DFT results

[r2SCAN] CoPdP (space group P4/nmm), (100) surface plane, 3.6 Å thick (remark: doubtful): work function Φ = 4.80 eV